Computed values

Q: What does r2SCAN+U give for Rb3NiO3 (P21/c)?
A: The heat of formation is -1.3 eV atom⁻¹.